Calculated properties

When BBe2CuS4 (I-4, No. 82) (temperature: 300, bands: hse06, carriers: holes, doping: 19) is calculated with strained cells' levels (r²SCAN, without spin-orbit coupling), the valence-band deformation potential is 1.3 eV.